the Pt-Ni-Co compound PtNi2Co3 [P4/mmm, no. 123] was studied in DFT-r2SCAN (remark: without LO-TO splitting), where its highest optical phonon frequency at Γ equals 262 cm^-1. ordered Ga0.2Al0.8Sb0.2As0.8 [Imm2, no. 44] (P = 6 GPa) was studied in DFT-r2SCAN (remark: without LO-TO splitting), where its highest optical phonon frequency at Γ equals 400 cm^-1. Within DFT-PBEsol, Li2Cu2TiS4 [I-42m] (remark: without LO-TO splitting) is found to have a highest optical phonon frequency at Γ of 458 cm^-1. the Au-Cu compound Au5Cu [P4/mmm, no. 123] was studied in PET-MAD-S 1.6 (machine-learned potential) (remark: without LO-TO splitting), where its highest optical phonon frequency at Γ equals 181 cm^-1. Within DFT-r2SCAN, Ag2HgSnS3Se [Cm] (remark: without LO-TO splitting) is found to have a highest optical phonon frequency at Γ of 330 cm^-1. calcium scandium selenide (Ca2ScSe3) [Immm, no. 71] was studied in PET-OMAD-S (machine-learned potential) (remark: without LO-TO splitting), where its highest optical phonon frequency at Γ equals 243 cm^-1. Within DFT-PBEsol, copper aluminum tin selenide (CuAlSnSe4) [I-4, no. 82] ((001) plane strained biaxially by +1%) (remark: without LO-TO splitting) is found to have a highest optical phonon frequency at Γ of 342 cm^-1. Within DFT-r2SCAN, YP5 [P21/m] (+0.8% uniaxial strain along [010]) (remark: without LO-TO splitting) is found to have a highest optical phonon frequency at Γ of 503 cm^-1. Within BEEF-vdW, the Rh-Cu compound RhCu2 [P-3m1, no. 164] (remark: without LO-TO splitting) is found to have a highest optical phonon frequency at Γ of 224 cm^-1. Zr4GaN3 [Pm-3m] was studied in DFT-HSE06 (remark: without LO-TO splitting), where its highest optical phonon frequency at Γ equals 425 cm^-1. Within DFT-r2SCAN, stannite Cu2CdSnS4 (+3.6% axial strain along [100] at fixed cross-section) (remark: without LO-TO splitting) is found to have a highest optical phonon frequency at Γ of 329 cm^-1. Within DFT-HSE06, antiperovskite Mn3AgN [Pm-3m, no. 221] (remark: not the ground state; without LO-TO splitting) is found to have a highest optical phonon frequency at Γ of 570 cm^-1.